Computed values

Within DFT-LDA, AgAlSiTe2Se2 (space group C2) (remark: doubtful: it includes the strain energy of another functional's geometry) is found to have a formation energy referenced to the I-4 phases of AgAlSiTe4 and AgAlSiSe4 of 13.97 meV per atom.